First-principles data

Calculations on a surface O atom (bonded to 2 Al, and to Si of the adsorbate; 0.3 Å above the adsorbate-free surface's top heavy atom) beside intact adsorbed SiH2(NHtBu)2 on bare α-Al2O3(0001) (coverage 0.73 per nm²) with r²SCAN+rVV10 (remark: partly dissociated, with a bond stretched by over 18%; a bond of the surface opens) yield a shortest O–Al bond length of 1.85 Å, a longest O–Al bond of 1.96 Å and an O(surface)-Si(adsorbate) bond distance of 1.73 Å.